DFT results

Calculations on Si–N bond cleavage in the silicon nitride cluster model Si(NH2)2(OH)-NH2 by HF with H3PO4 in aqueous solution (3 further explicit waters, etchant at 1 mol/L, its parts already together, associative path) with PBE0-D3(BJ)/SMD//B3LYP-D4 (remark: this method missed its lab check; the change with temperature is unreliable; ωB97M-V's Si-N barriers are far below those from measured etch rates) yield a log10 of the Eyring rate per bond in s⁻¹ (80 °C, 1 mol/L of preassociated etchant) of 6.6 and a log10 of the Eyring rate per bond in s⁻¹ (160 °C, 1 mol/L of preassociated etchant) of 7.9. Calculations on an F atom (bonded to Ga of the surface) of reacted hexafluorobutadiene (split into F (on Ga) and C4F5 (on Ga and O)) on pristine β-Ga2O3(010) (coverage 0.73 per nm²) with r2SCAN on r2SCAN+rVV10 geometries (remark: the surface is metastable, as it has a lower form; other products may be lower) yield a Bader charge of F (ground state) of -0.74 e, a Bader charge of F (with the core hole, counting its charge) of 0.01 e and an adsorbate's gain of Bader electrons with the core hole (which overstates the charge transfer) of 0.23. Calculations on a Cl atom (in Cl4Ta; bonded to Ta, and to In of the surface; Cl-Ta 2.85 Å, Cl-surface In 2.52 Å) of reacted TaCl5 (split into Cl4Ta (on In and O) and Cl (on In)) on In2O3(111) (bixbyite, clean surface) (coverage 0.56 per nm²) with r2SCAN+rVV10 (remark: other products may be lower) yield a height above the adsorbate-free surface's top heavy atom of 1.4 Å. Calculations on fluorine at an interstitial site complexed with a lithium-on-gallium substitution in gallium nitride (net spin 0 μB at charge -1 and 1 μB at charge -2) with HSE (remark: a lower electronic state was found; such values missed their lab check) yield a relaxation energy (charge -1, from the geometry of charge -2) of 2.12 eV.